SevenNet-l3i5 (machine-learned potential) gives the Au-Ag-In compound Au2AgIn [P3m1] a volume of 19.5 A^3/atom.

CHGNet 0.3.0 (machine-learned potential) gives Ni4FeRu3 [R-3m] (at 2.5 GPa) a volume of 12.0 A^3/atom.

DFT-LDA gives GeSiO4 [Cmmm] a volume of 8.4 A^3/atom.

GGA-PBEsol gives tin silicide (Sn7Si5) [P3m1] (+1.2% uniaxial strain along [11-20]) a volume of 28.1 A^3/atom.